Calculated properties

PBEsol run on Bi₂Te₃ (dibismuth tritelluride), 2D sheet finished: electron affinity χ = 4.45 eV
PET-OMAD-S+D3(BJ) (machine-learned potential) run on MoSeTe (Pmma) finished: volume per atom = 20.8 Å^3/atom